Computed values

According to r2SCAN meta-GGA, a free-standing 1.18 nm thick (111) film of Mo (Im-3m) (13 atomic layers, with 5.8 N atoms/nm² adsorbed in an ordered layer on the top face, 300 K, current along [10-1], by projection on atomic spheres) has a layer-resolved ballistic conductance fraction (layer 6 from the top) of 6.5 %, a layer-resolved ballistic conductance fraction (layer 7 from the top) of 5.3 %, a layer-resolved ballistic conductance fraction (layer 8 from the top) of 6.9 %, a layer-resolved ballistic conductance fraction (layer 9 from the top) of 4.9 %, a layer-resolved ballistic conductance fraction (layer 10 from the top) of 5.9 % and a layer-resolved ballistic conductance fraction (layer 11 from the top) of 9.6 %.
According to r2SCAN meta-GGA, a free-standing 2.99 nm thick (0001) film of Ru (P63/mmc) (14 atomic layers, with 7.9 H atoms/nm² adsorbed in an ordered layer on the top face, 300 K, current along [11-20], by projection on atomic spheres) has a fraction of the ballistic conductance carried by the adsorbed H atoms of 0.1 %, a layer-resolved ballistic conductance fraction (layer 1 from the top) of 9.0 %, a layer-resolved ballistic conductance fraction (layer 2 from the top) of 6.1 %, a layer-resolved ballistic conductance fraction (layer 3 from the top) of 6.4 %, a layer-resolved ballistic conductance fraction (layer 4 from the top) of 6.9 % and a layer-resolved ballistic conductance fraction (layer 5 from the top) of 6.9 %.
According to r2SCAN meta-GGA, an isolated 3.96 nm thick (010) slab of orthorhombic ZrSi<sub>2</sub> (Cmcm) (26 atomic layers thick, Si surface and Zr subsurface layers 2.14 Å apart on each side before relaxation, [001] transport at 300 K, resolved by projection onto atom-centered spheres) has a ballistic conductance projected onto layer 13 from the top (Si), normalised to the total of 1.0 %.
At the r2SCAN meta-GGA level, a freestanding 1.17-nm-diameter nanowire oriented along the [2-1-10] direction of hexagonal VSi<sub>2</sub> (P6<sub>2</sub>22) (39 atoms per unit cell, composition V<sub>13</sub>Si<sub>26</sub>, T = 300 K, transport along the wire axis, projected onto atomic spheres) (remark: partly reconstructed from the ideal cut; magnetic here, unlike the bulk, perhaps spuriously) shows a fraction of the ballistic conductance carried by undercoordinated atoms of 76.0 %.
At the r2SCAN meta-GGA level, a freestanding 0.95-nm-diameter nanowire oriented along the [001] direction of orthorhombic PtSi (Pnma) (28 atoms per unit cell, composition Pt<sub>14</sub>Si<sub>14</sub>, T = 300 K, transport along the wire axis, projected onto atomic spheres) (remark: partly reconstructed from the ideal cut; gapped, so only thermal carriers conduct and the value is very unsure) shows a fraction of the ballistic conductance carried by undercoordinated atoms of 81.0 %.
At the r2SCAN meta-GGA level, an isolated 1.18 nm thick (100) slab of cubic ScAl (Pm-3m) (7 atomic layers, Al-terminated on both sides, T = 300 K, transport along [010], projected onto atomic spheres) shows a ballistic conductance projected onto layer 1 from the top (Al), normalised to the total of 4.8 %, a ballistic conductance projected onto layer 2 from the top (Sc), normalised to the total of 27.9 %, a ballistic conductance projected onto layer 3 from the top (Al), normalised to the total of 3.5 % and a ballistic conductance projected onto layer 4 from the top (Sc), normalised to the total of 27.6 %.
At the r2SCAN meta-GGA level, an isolated 0.73 nm thick (100) slab of cubic PtAl (P2<sub>1</sub>3) (6 atomic layers, mixed Al/Pt termination on both faces with the cut 0.92 Å above the next Al/Pt layer, ordered H adlayer of 4.2 atoms/nm² on the top face, 300 K, current along the less conductive in-plane <100> axis, projected onto atomic spheres) shows a fraction of the ballistic conductance carried by layer 6 from the top (Al/Pt) of 17.8 %.
At the r2SCAN meta-GGA level, an isolated 0.57 nm thick (001) slab of tetragonal TaP (I4<sub>1</sub>md) (4-atomic-layer slab with different top and bottom surfaces, ordered adsorption of F at 9 atoms nm⁻² on the Ta-terminated top, at 300 K, in-plane transport along the better-conducting <100> direction, site-projected within atomic spheres) shows a fraction of the ballistic conductance carried by the adsorbed F atoms of 3.4 %, a ballistic conductance projected onto layer 1 from the top (Ta), normalised to the total of 62.9 %, a ballistic conductance projected onto layer 2 from the top (P), normalised to the total of 2.6 %, a ballistic conductance projected onto layer 3 from the top (Ta), normalised to the total of 20.7 % and a ballistic conductance projected onto layer 4 from the top (P), normalised to the total of 10.5 %.
According to r2SCAN meta-GGA, an isolated 1.11 nm thick (0001) slab of hexagonal MoP (P-6m2) (7 atomic layers, Mo-terminated on both sides, ordered Cl adlayer of 5.5 atoms/nm² on the top surface, T = 300 K, transport along [11-20], projected onto atomic spheres) (remark: the adsorbed atoms are so close that they probably repel and overlap) has a fraction of the ballistic conductance carried by the adsorbed Cl atoms of 1.2 %, a ballistic conductance projected onto layer 1 from the top (Mo), normalised to the total of 30.3 %, a ballistic conductance projected onto layer 2 from the top (P), normalised to the total of 0.9 %, a ballistic conductance projected onto layer 3 from the top (Mo), normalised to the total of 22.0 %, a ballistic conductance projected onto layer 4 from the top (P), normalised to the total of 0.9 % and a ballistic conductance projected onto layer 5 from the top (Mo), normalised to the total of 22.8 %.
At the r2SCAN meta-GGA level, an isolated 1.28 nm thick (100) slab of orthorhombic NiSi (Pnma) (20 atomic layers, Si termination top and bottom, bulk-truncated d<sub>12</sub>(Si–Ni) = 0.87 Å, ordered F adatoms (5.4 nm⁻²) on the top face only, 300 K, I ∥ [010], site-projected within atomic spheres) shows a ballistic conductance projected onto layer 12 from the top (Si), normalised to the total of 1.5 %, a ballistic conductance projected onto layer 13 from the top (Si), normalised to the total of 1.3 %, a ballistic conductance projected onto layer 14 from the top (Ni), normalised to the total of 7.0 %, a ballistic conductance projected onto layer 15 from the top (Ni), normalised to the total of 6.6 %, a ballistic conductance projected onto layer 16 from the top (Si), normalised to the total of 2.1 % and a ballistic conductance projected onto layer 17 from the top (Si), normalised to the total of 1.7 %.